[DFT-PBEsol] Ni₃N in P6̄m2, hexagonal: average DOS within approximately ±0.2 eV of the Fermi level = 0.891 states/eV per atom, average vF = 2.049 10⁵ m/s, spin polarisation near the Fermi level = -42.95 %, shear modulus (VRH average) = 85.82 GPa, polycrystalline Young's modulus (Hill) = 228.1 GPa, elastic constant C11 = 341.9 GPa